Calculated properties

Task: estimate the DFT (LDA) result for a Cu dopant on a Mn site in TaMnRuAl (F-43m, no. 216) (25% Cu).
Answer: total spin magnetic moment of the cell 0.000 Bohr magnetons and maximum atom-resolved spin moment 0.000 Bohr magnetons

Q: What does DFT-r2SCAN give for an isolated sheet of Si3H (with Br for the outermost H)?
A: The IP is 5.62 eV.

Task: estimate the DFT-r2SCAN result for Hf6Al2CN(110) surface (C2/m, no. 12) (12.7 Å film).
Answer: density of states within about 0.2 eV of the Fermi energy 0.671 states/eV per atom

Q: What does WC give for a (0001)-oriented film of CdSnO3 (about 15 Å thick (on the ordered crystal's own axes), with Sr for the outermost Cd)?
A: The IP is 3.20 eV.

Task: estimate the DFT-r2SCAN result for LaY (P3m1, no. 156).
Answer: density of states within about 0.4 eV of the Fermi energy 1.464 states/eV per atom

Q: What does DFT-r2SCAN give for Ba2TiVS6 (P-3m1, no. 164)?
A: The net magnetization is 0.09 μ_B/atom.

Task: estimate the DFT-PBE result for L21 Ni2MnSn(110) surface (4.3 Å film).
Answer: γ_surf 1.22 J/m^2

Q: What does PET-OMat-S (machine-learned potential) give for TiSnP2N6 (Imm2, no. 44)?
A: The transverse sound velocity v_t of the polycrystalline aggregate is 4.328 km/s and the elastic Debye temperature θ_D is 604.1 K.

Task: estimate the DFT-PBEsol result for Pb3Cd2Se5(010) surface (C2/m, no. 12) (6.0 Å film).
Answer: electron affinity 3.65 eV

Q: What does DFT (LDA) give for an isolated sheet of HfPtSSe3 (Pm, no. 6) (2 layers)?
A: The theoretical E_g is 0.43 eV.

Task: estimate the DFT-PBE result for a neutral Ga-on-Sb antisite in GaSb (32-atom cell, Sb-rich) (remark: doubtful).
Answer: E_f 1.04 eV

Q: What does PBE+D3(BJ) give for an isolated sheet of 2H-SnS2 (2 layers)?
A: The cleavage energy E_cl is 0.34 J/m^2.

Task: estimate the DFT-PBEsol result for SiC (P3m1, no. 156).
Answer: a-axis length 3.084 Å and cell parameter along the c axis 12.62 Å

Q: What does DFT-PBE give for Al3GaP2N2 (Cmc21, no. 36)?
A: The average volume per atom is 15.3 Å^3/atom.

Q: What does r2SCAN+D3(BJ)-ATM+SOC give for PtAgCuZn(110) surface (Pmm2, no. 25) (8.9 Å film)?
A: The density of states within about 0.2 eV of the Fermi energy is 0.344 states/eV per atom.

Q: What does HSE06+D3(BJ) give for the (110) surface of chalcopyrite CdSnAs2 (I-42d) (8.7 Å film)?
A: The electron affinity is 4.06 eV.
Experiment gives CdSnAs2 (I-42d) an electron affinity of 4.9 eV.

Q: What does DFT-r2SCAN give for a sheet of LiSbO2 (P4mm) (3 layers)?
A: The hole effective mass (harmonic mean over directions) is 1.713 mₑ.

Task: estimate the MACE-MPA-0+D3(BJ) (machine-learned potential) result for HfTi2SnO8 (Imm2, no. 44).
Answer: incompressibility 206 GPa

Q: What does rVV10 give for a neutral Nb-on-W antisite (next to 3 S and 3 Se) in NbWS3Se (P1, no. 1) (24-atom cell)?
A: The density of states within about 0.4 eV of the Fermi energy is 0.544 states/eV per atom.

Q: What does DFT-PBE give for a Se dopant on a Cl site (site 2 of 3) in K4NaCl5 (R-3m, no. 166) (1 in 15)?
A: The theoretical width of the largest electronic gap close to E_F is 3.496 eV and the theoretical energy separation between the highest filled and lowest empty states is 0.000 eV.

Q: What does DFT-r2SCAN give for Ti2SiGe (C2/m, no. 12)?
A: The density of states within about 0.4 eV of the Fermi energy is 0.564 states/eV per atom.

Q: What does DFT-PBE give for beta-Si3N4 (P63/m, no. 176)?
A: The theoretical width of the largest electronic gap close to E_F is 4.163 eV and the theoretical energy separation between the highest filled and lowest empty states is 4.163 eV.
In the lab, Si3N4 (amorphous) shows a band gap of 5.0 eV (298 K).

Q: What does revPBE give for CoNiSi2(001) surface (P21, no. 4) (8.9 Å film)?
A: The theoretical E_g is 0.00 eV.

Task: estimate the PET-OMAD-S (machine-learned potential) result for neutral H in an interstitial position in AuSn4 (C2/c, no. 15) (30-atom cell, from the pure elements).
Answer: E_f 0.68 eV